| Compound | Space group | Theory | Remark | Net magnetic moment [μB per atom] |
|---|---|---|---|---|
| YMnCuAs2 | I-4m2 | MS1 | not the ground state | 0.70 |